At the transition-state theory on HSE06-D3(BJ)//r²SCAN+rVV10 level, the reaction O-[C2H6ClSi]* + MoCl5 → O-MoCl4* + [C2H6ClSi]Cl at a full inhibitor layer of dichlorodimethylsilane (bound by SiMe2Cl2 + H* → SiC2H6Cl* + HCl; 2.8 per nm²), less one molecule per cell, on a-SiO2 (4.1 OH/nm²) (in-plane cell area 1.45 nm², pressure of the gas 10 Pa) (remark: not checked against measurements; from a constrained structure, not a true saddle; one patch of a glass that a learned potential made; the slab has a lower form; the true top may be higher; with estimated vibrations) shows a log10 of the surface reaction rate constant relative to the adsorbed state, k in s⁻¹, T = 400 °C of 2.3.